Computed values

| formula | space group | case | functional | result |
|---|---|---|---|---|
| ThBiSe | P4/nmm | - | r2SCAN | DOS within ~0.2 eV of E_F 0.418 states/eV per atom |
| AsEuPZn2 | P3m1 | (11-20) surface, 8.2 Å film | r2SCAN | net magnetization 1.40 Bohr magnetons per atom |
| GaN4ScY2 | R3m | (11-20) surface, 6.6 Å film | PBEsol | CBM depth below vacuum 2.06 eV |
| ordered CoGe0.5Si0.5 | P2_1 | (001) surface, 4.5 Å film | LDA | specific surface energy 2.30 J/m² |